According to r²SCAN, TiW2Ni (F-43m, no. 216) has a formation energy from the elements of 0.0 eV atom⁻¹.
According to r²SCAN, TaW7 (P4/mmm, no. 123) has a formation energy from the elements of -0.1 eV atom⁻¹.
According to r²SCAN, In2Ta2O5 (Imm2) has a formation energy from the elements of -2.3 eV atom⁻¹.
According to r²SCAN+U+rVV10, BiCuNi2O6 (R3, no. 146) has a formation energy from the elements of -1.0 eV atom⁻¹.
According to r²SCAN, Sr2In3N2 (Cmcm) has a formation energy from the elements of -0.5 eV atom⁻¹.
At the r²SCAN+rVV10 level, Bi2Ni2S5 (C2/m, no. 12) shows a formation energy from the elements of -0.4 eV atom⁻¹.
According to r²SCAN+U, Ca2Cu5CoO8 (P-4m2, no. 115) has a formation energy from the elements of -1.5 eV atom⁻¹.
According to r²SCAN, SrMoSiO6 (P2, no. 3) has a formation energy from the elements of -2.8 eV atom⁻¹.
According to r²SCAN, Al2Ge3N4 (P2_1, no. 4) has a formation energy from the elements of -0.7 eV atom⁻¹.
According to r²SCAN+rVV10, ZnRuF7 (P-3, no. 147) has a formation energy from the elements of -2.2 eV atom⁻¹.
At the r²SCAN+rVV10 level, MgAlSb (Cm, no. 8) shows a formation energy from the elements of -0.3 eV atom⁻¹.
At the r²SCAN level, Fe2NiSb2 (P-6m2) shows a formation energy from the elements of 0.1 eV atom⁻¹.